We ran DFT (r2SCAN) on a near-interface Si dangling bond with two O and one Si back-bonds at SiO2 on Si(111) (1.4 Å into the amorphous SiO2 from interface 1, total charge -1, reaction: Si-H + H in a bond of the channel → bare Si + H2) (remark: one path at one site in one model; the bonds that change differ from those named; a lower spin state wasn't relaxed; only H's modes are counted; the same calculation in HSE06 missed its lab check) and found that its zero-point correction to the forward barrier (with hydrogen) is -0.114 eV, its zero-point correction to the forward barrier (with deuterium) is -0.081 eV, its zero-point correction to the reverse barrier (with hydrogen) is -0.028 eV, its zero-point correction to the reverse barrier (with deuterium) is -0.020 eV, its zero-point correction to the reaction energy (with hydrogen) is -0.087 eV and its zero-point correction to the reaction energy (with deuterium) is -0.061 eV.